Simulation summary

| formula | case | theory | remark | IR intensity per cell from the dynamic dipole normal to the surface [km/mol] |
|---|---|---|---|---|
| a-SiO2 (4.1 OH/nm²) | band of the C-H stretch of CH3 bonded to C (one mode per cell) at the reacting site before the step O-H* + O-Hf(NEtMe)3* → (O)2Hf(NEtMe)2* + HNEtMe (earlier: Hf(NEtMe)4 binds at O-H and loses NEtMe as HNEtMe), 1.5 nm² cell | rev-vdW-DF2 | not checked against measurements; one small patch, and a learned potential made the glass | 4.2 |
| Si(100)-(2×1)-H phase with all dimers doubly occupied as H–Si–Si–H | band of the rock of CH3 bonded to N (the 3rd highest in wavenumber of 3 such; 4 modes per cell) at the reacting site after the step Si-H* + HfCp(NMe2)3 → Si-Hf(C5H5)(NMe2)2* + HNMe2, 1.2 nm² cell | r²SCAN+rVV10 | not checked against measurements; this method's intensities are noisy on Si and Ge, and weak ones by twofold or more; the product may have lower forms | 1.7 |
| OH-covered monoclinic HfO2(-111) (2.3 terminal OH nm⁻², 2.3 bridging OH nm⁻²) | band of the skeletal bend at Mo bonded to five C and O (mixed with the skeletal bend at O bonded to C and Hf; the highest in wavenumber of 3 such; one mode per cell) at the reacting site after the step Mo(CO)6 → Mo(CO)5* + CO, 1.3 nm² cell | rev-vdW-DF2 | not checked against measurements; the product may have lower forms | 37 |
| β-Si3N4(0001) surface terminated with 6.0 NH2 and 6.0 NH per nm² | band of the antisymmetric C-H stretch of CH3 bonded to N (the lower in wavenumber of 2 such; 2 modes per cell) at the reacting site after the step N-H* + Hf(NEtMe)4 → N-Hf(NEtMe)3* + HNEtMe, 1.5 nm² cell | rev-vdW-DF2 | not checked against measurements; the product may have lower forms | 36 |
| clean 2×1-reconstructed Ge(001) surface | band of the wag of SiH2 bonded to Ge and Si (mixed with the twist of SiH2 bonded to Ge and Si; one mode per cell) at the reacting site after the step Si2H6(g) → Si2H5* + H* (at neighbouring atoms of two dimers in one row (bare Ge and bare Ge)), 2.6 nm² cell | DFT-PBEsol | not checked against measurements; the product may have lower forms | 18 |
| AlN(0001) with 0.75 ML OH and 0.25 ML H2O on the top-layer Al atoms | band of the O-H stretch of hydrogen-bonded OH bonded to Al (one mode per cell), 1.0 nm² cell | rev-vdW-DF2 | not checked against measurements; the slab has an unscreened polarization field | 8.9 |
| (0001)-oriented α-Al2O3 with a hydroxylated surface (15.3 bridging OH sites/nm²) | band of the O-H stretch of weakly hydrogen-bonded OH bonded to two Al (3 modes per cell) at the reacting site before the step O-H* + O-HfCl3* → (O)2HfCl2* + HCl (earlier: HfCl4 binds at O-H and loses Cl as HCl), 1.4 nm² cell | DFT-PBEsol | not checked against measurements | 300 |